Computed values

crystal; system; theory; frequency below which heat is carried in 100 nm grains (50%) [cm-1]; frequency below which heat is carried in 100 nm grains (90%) [cm-1]
orthorhombic Pr2SiO4Te; at T = 300 K; r2SCAN; 69; 243